Computed values

Task: estimate the optB86b-vdW on r2SCAN geometries result for W migration by the vacancy mechanism in Al3Sc in Pm-3m (on Al's site, paired with a vacancy of Al, rich limits set by the pure elements or spontaneous vacancies, ignoring other compounds) (remark: the same calculation in r2SCAN missed its lab check; diffusion in real samples may be far faster).
Answer: activation energy of diffusion with equilibrium vacancies (Al-rich) 3.47 eV and activation energy of diffusion with equilibrium vacancies (Sc-rich) 2.83 eV